According to r²SCAN, the platinum gold telluride Pt2AuTe3 in P-3m1, trigonal has an abs. cross section per particle volume (small sphere in water, 400–700 nm) of 13 μm²/μm³ and an abs. cross section per particle volume (small sphere in water, 700–1350 nm) of 3.8 μm²/μm³.
At the r2SCAN+rVV10 level, La5SnBi4 intermetallic in I4/m, tetragonal shows a volume of 36 A^3/atom.